Computed values

Task: estimate the DFT-PBEsol result for Mn2AgAl3 (space group P4/mmm) (-4.5% uniaxial strain along [001]).
Answer: lattice parameter a 2.820 Å, c lattice constant 10.21 Å, theoretical density 6.105 g/cc, nearest-neighbor distance averaged over all atoms 2.573 Å, shortest center-to-vertex distance in the Mn coordination polyhedron 2.520 Å and maximum first-shell bond length around manganese 2.820 Å

Task: estimate the DFT (r2SCAN) result for hexagonal TaMo₂ (space group P6₃/mmc, No. 194) (on the lattice of TaCr2).
Answer: average DOS within approximately ±0.4 eV of the Fermi level 0.841 states/eV per atom

Task: estimate the DFT (r2SCAN) result for In2Al4N3P3 (space group Cm).
Answer: cell volume per atom 16 Å³/atom

Q: What does DFT (r2SCAN) give for orthorhombic CaSe₂ (space group Pna2₁, No. 33)?
A: The calculated energy gap is 1.7 eV.

Q: What does DFT-PBEsol give for monoclinic Li₂TaO₃ (space group C2/c, No. 15)?
A: The formation enthalpy is -2.4 eV per atom.

Task: estimate the r2SCAN+D3(BJ) result for trigonal TaMo₂Se₄Te₂ (space group P3m1, No. 156).
Answer: average DOS within approximately ±0.2 eV of the Fermi level 0.519 states/eV per atom

Task: estimate the hybrid DFT (HSE06) result for trigonal Co₂Ga₃ (space group P3̄m1, No. 164).
Answer: average DOS within approximately ±0.2 eV of the Fermi level 0.535 states/eV per atom

Q: What does DFT-PBEsol give for orthorhombic Co₆PtNi (space group Pmm2, No. 25)?
A: The total magnetic moment per atom is 1.3 μ_B/atom.